Computed values

Calculations on Sr3CaHf4Sb8 (space group R-3m) with SCAN+rVV10 (remark: doubtful: it includes the strain energy of another functional's geometry) yield a mixing energy relative to CaHfSb2 and SrHfSb2 in the R-3m structure of 4.017 meV atom⁻¹.